DFT results

* gaseous HNO3⁻, doublet, much stretched, anion of: nitric acid: ωB97X-D3(BJ) shortest N–O distance 1.217 Å, shortest O–H distance 0.965 Å